Computed values

1. Be2Cd3STe4 (space group Cm): OFR2 (remark: doubtful: it includes the strain energy of another functional's geometry) formation energy from the elements -0.49 eV per atom
2. BiAm (space group R-3m): SCAN+rVV10 (remark: doubtful: it includes the strain energy of another functional's geometry) formation energy from the elements -0.71 eV per atom
3. trirutile Bi2MgO6: MACE-MPA-0 (machine-learned potential) formation energy from the elements -1.42 eV per atom
4. TiPtTe4 (space group P2/m): DFT-LDA formation energy from the elements -0.41 eV per atom